the reaction Ni(acac)2* → Ni(acac)* + acac* on Al-terminated NiAl(100), acac: acetylacetonate
functional: harmonic transition-state theory on r2SCAN+rVV10//rev-vdW-DF2
remark: the same calculation in rev-vdW-DF2 missed its lab check on barriers
decadic logarithm of the forward rate coefficient in s⁻¹ at 200 °C: 8.0
decadic logarithm of the forward rate coefficient in s⁻¹ at 300 °C: 8.8
decadic logarithm of the forward rate coefficient in s⁻¹ at 400 °C: 9.4
log10 of the backward rate constant in site⁻¹ s⁻¹ at 300 °C and unit coverages: 3.6
log10 of the fraction of gas-phase collisions with the surface that lead to reaction at 300 °C: 0.0